- Cl₆Cs₂IrLi in Fm3̄m: DFT (PBEsol) mean electron effective mass 0.76 electron masses
- AgAl₂ITe₃ in Cm: hybrid DFT (HSE06) (remark: doubtful) mean electron effective mass 0.26 electron masses
- PbHg3ZnS5 in R3m: DFT (PBEsol) mean electron effective mass 0.08 electron masses
- GeInSbTe₄ in R3m: r2SCAN+rVV10 (remark: doubtful: the gap is so narrow that the bands may be inverted) mean electron effective mass 0.17 electron masses
- CuInO₄Si in Imma: DFT (PBEsol) (remark: doubtful: the gap is so narrow that the bands may be inverted) mean electron effective mass 0.73 electron masses
- MgTe₆Zn₅ in P3m1: DFT (PBEsol) mean electron effective mass 0.10 electron masses
- CsRbTe₂ in Pmc2₁: DFT (r2SCAN) mean electron effective mass 1.07 electron masses
- HgMg₂SeTe₂ in Cm: DFT (LDA) mean electron effective mass 0.10 electron masses
- HgMg₃Se₄ in P4̄3m: DFT (r2SCAN) mean electron effective mass 0.17 electron masses
- ClLaO₄Sb₂ in P4/mmm: SCAN+rVV10 mean electron effective mass 0.29 electron masses
- AlAsO₄ (aluminum arsenate) in F4̄3m: r2SCAN-L mean electron effective mass 0.53 electron masses
- Cl₂I₄P₃Rh₃ in Cm: r2SCAN+D3(BJ) mean electron effective mass 0.39 electron masses